compound, space group, system, theory, remark, result
Ge3S3SeTe2, P31m, with the lattice vectors of Hf3S3SeTe2, rVV10, -, electronic DOS in a window of about ±0.2 eV centered on the Fermi energy 0.734 states/eV per atom
HfNb2Mo3, Amm2, -, hybrid DFT (HSE06), -, electronic DOS in a window of about ±0.2 eV centered on the Fermi energy 0.737 states/eV per atom
ordered CuIn0.5Ga0.5SeO, Fmm2, -, DFT-PBEsol, -, electronic DOS in a window of about ±0.2 eV centered on the Fermi energy 0.282 states/eV per atom
Zr2AgAl, P4/mmm, +0.5% uniaxial strain along [110], hybrid DFT (HSE06), "doubtful: the average over energy may be far from the value at the Fermi level itself, and can even change the other way", electronic DOS in a window of about ±0.2 eV centered on the Fermi energy 0.626 states/eV per atom
TiZn2Ga, P4/mmm, -, DFT-PBEsol, -, electronic DOS in a window of about ±0.2 eV centered on the Fermi energy 0.365 states/eV per atom; average Fermi velocity 5.284 10⁵ m/s; Voigt–Reuss–Hill shear modulus 76.74 GPa; VRH Young's modulus 189.5 GPa; C11 205.8 GPa; C12 84.55 GPa
ordered Sn0.2Ge0.8, Imma, -1.2% (100) biaxial strain, DFT-PBEsol, -, electronic DOS in a window of about ±0.2 eV centered on the Fermi energy 0.056 states/eV per atom; energy difference ΔE with respect to the unstrained lattice 2.678 meV per atom; average in-plane stress (tensile positive) -1.441 GPa
intermetallic NbNi, P4/mmm, with the lattice vectors of NbPt, DFT (LDA), -, electronic DOS in a window of about ±0.2 eV centered on the Fermi energy 0.996 states/eV per atom; average Fermi velocity 4.076 10⁵ m/s; maximum site-projected spin moment 0.000 μ_B
Ca2CuO3 (calcium copper oxide), Immm, -3% uniaxial strain parallel to [100], DFT-PBEsol, -, electronic DOS in a window of about ±0.2 eV centered on the Fermi energy 0.117 states/eV per atom; energy difference ΔE with respect to the unstrained lattice 6.282 meV per atom; tension-positive uniaxial stress -5.618 GPa
intermetallic FeMnNi, I4mm, with the lattice vectors of FePdNi, DFT (r2SCAN), -, electronic DOS in a window of about ±0.2 eV centered on the Fermi energy 0.317 states/eV per atom; average Fermi velocity 6.080 10⁵ m/s; spin polarisation in the vicinity of the Fermi level -7.50 %; maximum site-projected spin moment 3.672 μ_B
CuGaW2O6 (copper gallium tungsten oxide), R3, +0.8% (0001) biaxial strain, MS0, -, electronic DOS in a window of about ±0.2 eV centered on the Fermi energy 0.528 states/eV per atom
ordered In0.5Ga0.5Sb, R3m, -, SCAN, -, electronic DOS in a window of about ±0.2 eV centered on the Fermi energy 0.037 states/eV per atom
B2 PdCu, Pm-3m, -1.5% (111) biaxial strain, hybrid DFT (HSE06), -, electronic DOS in a window of about ±0.2 eV centered on the Fermi energy 0.220 states/eV per atom; average Fermi velocity 8.885 10⁵ m/s; energy difference ΔE with respect to the unstrained lattice 6.280 meV per atom; average in-plane stress (tensile positive) -5.041 GPa
1T-TaSe2, P-3m1, -, rev-vdW-DF2, -, electronic DOS in a window of about ±0.2 eV centered on the Fermi energy 0.527 states/eV per atom; average Fermi velocity 5.151 10⁵ m/s
intermetallic V2Co3, I4/mmm, -, PBEsol+SOC, -, electronic DOS in a window of about ±0.2 eV centered on the Fermi energy 1.020 states/eV per atom; maximum site-projected spin moment 1.158 μ_B; maximum magnitude of the site-projected orbital moment 0.051 μ_B
AuInSn, Ima2, -, hybrid DFT (HSE06), -, electronic DOS in a window of about ±0.2 eV centered on the Fermi energy 0.366 states/eV per atom
Ti2CAs, P6_3/mmc, -, HISS, -, electronic DOS in a window of about ±0.2 eV centered on the Fermi energy 0.495 states/eV per atom
famatinite Cu3SbS4, -, +2% uniaxial strain parallel to [100], DFT-PBEsol, -, electronic DOS in a window of about ±0.2 eV centered on the Fermi energy 0.274 states/eV per atom; energy difference ΔE with respect to the unstrained lattice 1.196 meV per atom; tension-positive uniaxial stress 1.006 GPa
intermetallic La2PtCu, Amm2, -2.4% (100) biaxial strain, DFT (LDA), -, electronic DOS in a window of about ±0.2 eV centered on the Fermi energy 0.922 states/eV per atom; average Fermi velocity 3.775 10⁵ m/s
intermetallic TaNbAu, P4/nmm, with the lattice vectors of TaNbPd, hybrid DFT (HSE06), -, electronic DOS in a window of about ±0.2 eV centered on the Fermi energy 0.520 states/eV per atom
Pb5C4Ge, I-4, -, hybrid DFT (HSE06), -, electronic DOS in a window of about ±0.2 eV centered on the Fermi energy 0.018 states/eV per atom
Hf4AuSiC2, P-6m2, -, mBEEF, -, electronic DOS in a window of about ±0.2 eV centered on the Fermi energy 0.446 states/eV per atom
SrNiGeZn2, Cmcm, -, r2SCAN+rVV10, doubtful, electronic DOS in a window of about ±0.2 eV centered on the Fermi energy 0.419 states/eV per atom
intermetallic Co4NiAu, P4/mmm, -, LDA (VWN), -, electronic DOS in a window of about ±0.2 eV centered on the Fermi energy 1.019 states/eV per atom; spin polarisation in the vicinity of the Fermi level -65.49 %; maximum site-projected spin moment 1.647 μ_B
intermetallic LuCu4In, F-43m, +3.6% (001) biaxial strain, DFT-PBEsol, -, electronic DOS in a window of about ±0.2 eV centered on the Fermi energy 0.123 states/eV per atom; energy difference ΔE with respect to the unstrained lattice 21.75 meV per atom; average in-plane stress (tensile positive) 6.188 GPa
intermetallic TiPt2In, P4/mmm, with the lattice vectors of ScPt2In, SOGGA, -, electronic DOS in a window of about ±0.2 eV centered on the Fermi energy 0.692 states/eV per atom; average Fermi velocity 3.386 10⁵ m/s
intermetallic SrRhNi, Imma, -, DFT (LDA), -, electronic DOS in a window of about ±0.2 eV centered on the Fermi energy 0.883 states/eV per atom
CaCuB (calcium copper boride), P-6m2, -, HISS, -, electronic DOS in a window of about ±0.2 eV centered on the Fermi energy 0.514 states/eV per atom
ZnSnBi2, I-42d, -0.75% uniaxial strain along [001], DFT-PBEsol, -, electronic DOS in a window of about ±0.2 eV centered on the Fermi energy 0.104 states/eV per atom; energy difference ΔE with respect to the unstrained lattice 0.170 meV per atom; tension-positive uniaxial stress -0.225 GPa
intermetallic NbCuSn, P6_3/mmc, -, HISS, -, electronic DOS in a window of about ±0.2 eV centered on the Fermi energy 0.685 states/eV per atom
ZrZnIn2, P4/mmm, -, DFT (LDA), -, electronic DOS in a window of about ±0.2 eV centered on the Fermi energy 0.288 states/eV per atom; average Fermi velocity 7.945 10⁵ m/s
PdGe2TeS4Se, P1, on the lattice of PdPt2TeS4Se, rVV10, -, electronic DOS in a window of about ±0.2 eV centered on the Fermi energy 0.279 states/eV per atom
Y3Zn2Si, P4/mmm, on the lattice of Y3Zn2Ga, DFT (r2SCAN), -, electronic DOS in a window of about ±0.2 eV centered on the Fermi energy 0.545 states/eV per atom